First-principles data

DFT-r2SCAN gives Sr₂Ca₂SiGe (space group Imma) an average bond length from Si to its 5 closest atoms of 3.055 Å.